Calculations on Co2Cu3Ni3 in Pm with DFT-LDA yield a magnetic moment of 0.56 μB/atom.

Calculations on tetragonal Co4NiAl3 intermetallic in P4mm, #99 (+3.38% shear strain between [001] and [100]) with DFT (PBEsol) yield a magnetic moment of 0.60 μB/atom.

With DFT (PBEsol), we obtain for LiNi5 in R32 (spins alternating (10-10) planes) a magnetic moment of 0.00 μB/atom.

Calculations on MnGeF6 in P-1 with HSEsol yield a magnetic moment of 0.00 μB/atom.

Calculations on CoNi2In in P4/mmm with r2SCAN meta-GGA yield a magnetic moment of 0.68 μB/atom.

With HISS, we obtain for trigonal Co4Pd3Ni3 intermetallic in P3m1, #156 (+2% uniaxial strain along [11-20], other dimensions held) a magnetic moment of 1.13 μB/atom.

Calculations on rhombohedral tantalum vanadium molybdenum oxide (TaV2MoO6) in R3, #146 (-1.6% biaxial strain in the (0001) plane) with r2SCAN meta-GGA (remark: doubtful: the cells may differ in a second way, such as a distortion that only some of them made, so their differences needn't come from the stated change) yield a magnetic moment of 0.30 μB/atom.

Calculations on D023 MnPd3 (+2% biaxial strain in the (100) plane) with DFT (PBEsol) yield a magnetic moment of 1.14 μB/atom.

Calculations on monoclinic Ca2CoAu3 intermetallic in C2/m, #12 with DFT (PBEsol) yield a magnetic moment of 0.00 μB/atom.

With DFT (PBEsol), we obtain for Pd5Ni2Sb in I4/mmm a magnetic moment of 0.17 μB/atom.

With HLE17, we obtain for Mg2In3MnS8 in R-3m (at 1 GPa) a magnetic moment of 0.29 μB/atom.

With SCAN, we obtain for tetragonal Mn4CoAl5 intermetallic in P4/mmm, #123 a magnetic moment of 1.05 μB/atom.

With WC, we obtain for orthorhombic barium iron copper oxide (Ba3Fe2CuO8) in Pmmm, #47 a magnetic moment of 0.55 μB/atom.

With DFT-LDA, we obtain for Na3CrBr6 in P-31c a magnetic moment of 0.30 μB/atom.

With DFT (PBEsol), we obtain for tetragonal Sc2HfTiRu2Co2 in P4mm, #99 (+1.12% shear strain between [001] and [110]) a magnetic moment of 0.00 μB/atom.

With rev-vdW-DF2, we obtain for Cu2MoCl6 in R-3 (-0.75% biaxial strain in the (0001) plane) a magnetic moment of 0.22 μB/atom.